Cu$_{Mg}$ (13-fold site) in hexagonal Sn$_2$CoMg$_6$ (P$\bar{6}$2m, no. 189) (1 of 18 replaced) was studied in r²SCAN, where its density of states within about 0.4 eV of the Fermi level equals 0.405 states/eV per atom. Al$_{Ga}$ in hexagonal Ga$_3$Zr$_5$ (P6$_3$/mcm, no. 193) (16.7% Al-doped) was studied in rMGGAC, where its density of states within about 0.4 eV of the Fermi level equals 0.773 states/eV per atom. Within r²SCAN, monoclinic Sn$_2$Rh$_3$Sc$_2$ (Cm, no. 8) is found to have a density of states within about 0.4 eV of the Fermi level of 0.395 states/eV per atom. Ge$_{Cr}$ (12-fold site) in cubic Cr$_{23}$C$_6$ (Fm$\bar{3}$m, no. 225) (1 of 23 replaced) was studied in r²SCAN, where its density of states within about 0.4 eV of the Fermi level equals 0.746 states/eV per atom. Y2Au2Zn3 (C2/m) was studied in GGA-PBEsol, where its density of states within about 0.4 eV of the Fermi level equals 0.569 states/eV per atom. Within r²SCAN, neutral Va$_{Ti}$ (14-fold site) in hexagonal IrTi$_6$Ge$_2$ (P$\bar{6}$2m, no. 189) (27-atom host supercell) is found to have a density of states within about 0.4 eV of the Fermi level of 0.967 states/eV per atom. Neutral Va$_{Ru}$ (next to 1 C and 2 N) in monoclinic Ru$_2$Mo$_2$CN (Pm, no. 6) (36-atom host supercell) was studied in GGA-PBEsol (remark: doubtful: it relaxed to a cell whose proportions differ from the given one's by over 8%), where its density of states within about 0.4 eV of the Fermi level equals 0.626 states/eV per atom. Ge$_{Si}$ in rhombohedral Pd$_6$Ca$_2$Si (R$\bar{3}$m, no. 166) (1 of 4 replaced) was studied in HSE12, where its density of states within about 0.4 eV of the Fermi level equals 0.185 states/eV per atom. Within r²SCAN, Ca substituting for Mg in MgW2O6 (Pmn21) (1 in 4) is found to have a density of states within about 0.4 eV of the Fermi level of 0.282 states/eV per atom. F$_{N}$ (next to 3 Mo and 3 Ru) in trigonal RuMo$_2$TiN$_4$ (P$\bar{3}$m1, no. 164) (1 of 16 replaced) was studied in r²SCAN+rVV10, where its density of states within about 0.4 eV of the Fermi level equals 0.518 states/eV per atom. Neutral O$_{i}$ in orthorhombic Al$_2$Ta (Pnma, no. 62) (24-atom host supercell) was studied in GGA-PBEsol, where its density of states within about 0.4 eV of the Fermi level equals 0.388 states/eV per atom. tetragonal Zn$_4$Mg$_4$Ba$_3$ (I$\bar{4}$2m, no. 121) was studied in MS0, where its density of states within about 0.4 eV of the Fermi level equals 0.800 states/eV per atom.